Computed values

Task: estimate the r2SCAN result for the (111) surface of CoIn3 (P42/mnm) (ending in In over 2 In).
Answer: work function 4.3 eV

Q: What does r2SCAN give for In2PdYb(010) surface (Cmcm, orthorhombic) (Pd-terminated, with 2 In beneath)?
A: The work function is 4.2 eV.

Task: estimate the r2SCAN result for Al5PtIr4(001) surface (P4/mmm, tetragonal) (terminated by a half layer of Pt, with Al beneath).
Answer: work function 5.2 eV

Task: estimate the r2SCAN result for Fe2DyGe2(101) surface (I4/mmm, tetragonal) (Dy-terminated, with Fe beneath).
Answer: work function 2.7 eV

Q: What does r2SCAN give for Ta3TiB4(001) surface (Pmm2, orthorhombic) (Ti-terminated, with B beneath)?
A: The work function is 3.5 eV.

Q: What does r2SCAN give for Cr2Y2Si2C(100) surface (C2/m, monoclinic) (terminated by a half layer of Y, with Si beneath)?
A: The work function is 3.5 eV.

Q: What does r2SCAN give for AlVNi2(100) surface (Fm-3m, cubic) (terminated by 2 Ni, with VAl beneath)?
A: The work function is 4.8 eV.

Q: What does r2SCAN give for the (111) surface of Fe2NiGa (F-43m) (ending in half a plane of Fe over Fe and Ni)?
A: The work function is 3.8 eV.

Q: What does r2SCAN give for Mn2GeC(0001) surface (P63/mmc, hexagonal) (terminated by a half layer of Ge, with Mn beneath)?
A: The work function is 5.2 eV.

Task: estimate the r2SCAN result for Fe3Si(111) surface (Fm-3m, cubic) (terminated by a half layer of Fe, with Si beneath).
Answer: work function 4.2 eV

Task: estimate the r2SCAN result for Al3Rh4Hf(11-20) surface (R-3m, rhombohedral) (Al3Rh4Hf-terminated, with Al3Rh4Hf beneath).
Answer: work function 4.7 eV

Task: estimate the r2SCAN result for the (0001) surface of CeMg2Ni9 (R-3m) (ending in half a plane of Ni over Mg).
Answer: work function 3.5 eV